{"compound": "CdHg2Te3", "space_group": "C2", "system": "+1.5% uniaxial strain along [100]", "method": "PBE+D4", "mh* (harmonic average over directions) [m_0]": 0.569}